Calculated properties

formula & case & functional & remark & result \\
\hline
bare NiAl(110) & Cl atom (bonded to Mo, and to Al of the surface; Cl-Mo 2.46 Å, Cl-surface Al 2.31 Å; one of 2 alike) of intact adsorbed MoOCl4, coverage 1.08 per nm² & RPBE ΔSCF on r2SCAN+rVV10 geometries & not checked against measurements; may be in another magnetic state; at best metastable, as a reacted form is lower & chemical shift of the chlorine 2p3/2 binding energy relative to chlorine bonded to molybdenum in MoOCl4 vapour, corrected by adding the work function of the adsorbate-free surface -2.36 eV \\
bare a-InGaZnO4 & Cl atom (bonded to 2 Zn of the surface) of reacted HCl (split into Cl (on Zn) and H (on O)), surface coverage 0.86 nm⁻² & PBEsol ΔSCF on r2SCAN+rVV10 geometries & not checked against measurements; one small patch, and a learned potential made the glass; other products may be lower & Cl 2p3/2 core-level shift with respect to H-bound Cl in gaseous HCl -2.85 eV \\
clean (110) surface of molybdenum & Cl atom (bonded to Ta, and to 2 Mo of the surface; one of 2 alike) of intact adsorbed TaCl5, surface coverage 0.89 nm⁻² & RPBE ΔSCF on r2SCAN+rVV10 geometries & not checked against measurements; at best metastable, as a reacted form is lower & ΔE_B(Cl 2p3/2) vs. TaCl5(g) (Cl bound to Ta, 2.27 Å from its heavy neighbor) after adding the work function Φ of the adsorbate-free surface -2.49 eV \\
Ir(111) with a quarter monolayer of O adsorbed at fcc hollows in a (2×2) pattern & Cl atom (bonded to Ir of the surface) of reacted SiMe3Cl (split into C3H9Si (on O) and Cl (on Ir)), surface coverage 0.98 nm⁻² & PBEsol ΔSCF on r2SCAN+rVV10 geometries & not checked against measurements; other products may be lower & core-level Cl 2p3/2 binding-energy shift (relative to Cl bonded to Si in gaseous SiMe3Cl, after adding the adsorbate-free surface's work function) -2.37 eV \\
clean (111) surface of rhodium & Cl atom (in Cl4Mo; bonded to Mo, and to 2 Rh of the surface; one of 2 alike) of the adsorbed product of the step MoCl5 → MoCl4* + Cl*, surface coverage 1.01 nm⁻² & RPBE ΔSCF on r2SCAN+rVV10 geometries & not checked against measurements; the product may have lower forms & chemical shift of the chlorine 2p3/2 binding energy relative to chlorine bonded to hydrogen in HCl vapour, corrected by adding the work function of the adsorbate-free surface -3.79 eV \\
clean (111) surface of copper & Cl atom (in Cl5Si2; bonded to Si; Cl-Si 2.07 Å) of reacted Si2Cl6 (split into Cl5Si2 (on Cu) and Cl (on Cu)), surface coverage 1.14 nm⁻² & PBEsol ΔSCF on r2SCAN+rVV10 geometries & not checked against measurements; other products may be lower & chemical shift of the chlorine 2p3/2 binding energy relative to chlorine bonded to silicon in Si2Cl6 vapour, corrected by adding the work function of the adsorbate-free surface -1.93 eV \\
O-precovered Ru(0001) (0.25 ML, hcp sites, 2×2) & Cl atom (bonded to Si, and to Ru of the surface) of intact adsorbed SiH2Cl2, surface coverage 0.99 nm⁻² & PBEsol ΔSCF on r2SCAN+rVV10 geometries & not checked against measurements; at best metastable, as a reacted form is lower & chemical shift of the chlorine 2p3/2 binding energy relative to chlorine bonded to silicon in SiH2Cl2 vapour, corrected by adding the work function of the adsorbate-free surface -1.26 eV \\
amorphous SiO2 surface with OH at an areal density of 4.1 nm⁻² & Cl atom (in Cl2HOSi; bonded to Si; one of 2 alike) of the adsorbed product of the step O-SiCl3* + H2O → O-SiCl2(OH)* + HCl (earlier: SiCl4 binds at O-H and loses Cl as HCl), surface coverage 0.69 nm⁻² & HSE06 ΔSCF on r2SCAN+rVV10 geometries & not checked against measurements; one small patch, and a learned potential made the glass; the surface is metastable, as it has a lower form; the product may have lower forms & Cl 2p3/2 core-level shift with respect to Si-bound Cl in gaseous SiCl4 -0.78 eV \\